Simulation summary

1. Ru (space group P6_3/mmc), decohesion at a (0001) layer of interstitial boron atoms, B coverage 3.95 atoms nm⁻² or 1 per 4 primitive 1×1 cells, no net cell charge, cleavage through a 2.13 Å interlayer gap: RPBE on rescaled r2SCAN geometries (remark: not checked against measurements) change in relaxed cleavage energy per boron atom (energy of segregation from the crystal to the cleaved surface, negative means embrittlement) -0.94 eV, relaxed (W_sep − W_sep,pure)/W_sep,pure -11.9 %, Griffith work of fracture after relaxation (both fracture surfaces together) 4.29 J m-2